Computed values

Compound; System; Method; Remark; C 1s core-level binding energy relative to EF (calibrated against one experimental peak) [eV]
clean (100) facet of the cubic polymorph of TaN (distorted structure); "C atom (bonded to H and 2 C; one of 2 alike) of intact adsorbed pyrrole, coverage 0.65 per nm²"; RPBE ΔSCF on r2SCAN+rVV10 geometries; "its lab check passed, but had no case like this; the thin slab distorts; the surface is metastable, as it has a lower form; the slab is probably too thin, so it may be 0.4 eV off"; 284.59